PBEsol predicts that Fe₅Ga₂Si (iron gallium silicide) (R3̄m) has a modulus of rigidity of 105 GPa and a modulus of elasticity of 268 GPa.
r2SCAN+U gives Zr₂Fe₂Ca₃SiO₁₂ (I4₁/acd) a modulus of rigidity of 65 GPa and a modulus of elasticity of 166 GPa.
r2SCAN predicts that dithallium tritelluride (Tl₂Te₃) (Cc) has a modulus of rigidity of 6 GPa and a modulus of elasticity of 17 GPa.
r2SCAN gives Ru3ZnSi2 (P-3m1) a modulus of rigidity of 120 GPa and a modulus of elasticity of 313 GPa.
r2SCAN gives HoNiC₂ (holmium nickel carbide) (Amm2) a modulus of rigidity of 108 GPa and a modulus of elasticity of 269 GPa.
r2SCAN predicts that V₁₀Ge₃Si₃ (Fmm2) has a modulus of rigidity of 123 GPa and a modulus of elasticity of 291 GPa.
r2SCAN gives Y2MgAg3 (P-3m1) a modulus of rigidity of 21 GPa and a modulus of elasticity of 58 GPa.
PBEsol gives the Li-Ba-Ag-Bi compound LiBa₂Ag₃Bi₄ (P4̄m2) a modulus of rigidity of 19 GPa and a modulus of elasticity of 51 GPa.
r2SCAN+rVV10 gives ZnMnIn₄S₈ (zinc manganese indium sulfide) (Cm) a modulus of rigidity of 20 GPa and a modulus of elasticity of 51 GPa.
r2SCAN+rVV10 predicts that Ba3CeSe7 (Imm2) has a modulus of rigidity of 20 GPa and a modulus of elasticity of 52 GPa.
r2SCAN gives the La-Rh compound La₇Rh₅ (Cm) a modulus of rigidity of 9 GPa and a modulus of elasticity of 26 GPa.
r2SCAN+rVV10 predicts that ZnCu₂SiSe₃S (Cm) has a modulus of rigidity of 33 GPa and a modulus of elasticity of 86 GPa.